Calculated properties

With r2SCAN, we obtain for CoAuInSb (Pm) (Pm order with 50% unlike pairs) a DOS near E_F (about ±0.4 eV) of 0.577 states/eV per atom and a relative energy E_rel (reference: Pmn21 ordering) of 0.003 meV per atom.
With PBEsol, we obtain for ordered Cd0.75Zn0.25Te (P-43m, #215) a hole effective mass (harmonic mean over directions) of 0.152 m_0.